Q: What does hybrid DFT (HSE06) give for the (010) facet of orthorhombic Y2IrNi (space group Amm2) (film thickness 3.9 Å)?
A: The calculated bandgap energy is 0.00 eV.

Task: estimate the HISS result for the (10-10) facet of trigonal K2Pb2Ge2O7 (space group P-3) (film thickness 10.0 Å).
Answer: calculated bandgap energy 4.02 eV

Q: What does hybrid DFT (HSE06) give for the (100) facet of orthorhombic Au3Ag2In (space group Pmmn) (film thickness 7.2 Å)?
A: The calculated bandgap energy is 0.00 eV.

Task: estimate the HLE17 result for the (100) facet of tetragonal AgBGeO4 (space group I-4) (film thickness 12.1 Å).
Answer: calculated bandgap energy 2.55 eV

Q: What does r2SCAN+D3(BJ) give for the (100) facet of orthorhombic BaZnO2 (space group Pna2_1) (film thickness 6.3 Å)?
A: The calculated bandgap energy is 2.37 eV.

Q: What does HISS give for a free-standing 2D crystal of trigonal Sb2Te3 (space group P-3m1) (N = 3 layers)?
A: The calculated bandgap energy is 0.82 eV.
Measurements on bulk Sb2Te3 (rhombohedral, R-3m) find a band gap of 0.3 eV.

Q: What does GW (G₀W₀@PBE) give for orthorhombic Ti2GeO6 (space group C222)?
A: The calculated bandgap energy is 6.30 eV.

Q: What does DFT-LDA give for the (11-20) facet of hexagonal YCuSi (space group P6_3/mmc) (film thickness 10.2 Å)?
A: The calculated bandgap energy is 0.00 eV.

Task: estimate the hybrid DFT (HSE06) result for the (11-20) facet of trigonal La3Bi2S (space group P-3m1) (film thickness 4.5 Å).
Answer: calculated bandgap energy 0.00 eV

Task: estimate the hybrid DFT (HSE06) result for Ba2Au5Ga (space group I4mm).
Answer: calculated bandgap energy 0.00 eV

Q: What does r2SCAN+rVV10+SOC give for the (100) facet of monoclinic Pd7Au5 (space group C2/m) (film thickness 19.2 Å)?
A: The calculated bandgap energy is 0.00 eV.

Q: What does DD-r2SCANH give for AlGaSiO5 (space group Cmc21)?
A: The calculated bandgap energy is 7.87 eV.